the reaction cyclo[CH(SiCl2)CHCHCHCH]* → (Cp)* + SiCl2* on Si-terminated CoSi2(111); rev-vdW-DF2; Si-C distance in the transition state (breaking bond) 2.48 Å; magnitude of the transition state's imaginary frequency (rigid slab) 188 cm-1; net Bader charge on the adsorbate in the transition state -0.63 e; zero-point correction to the forward barrier -0.05 eV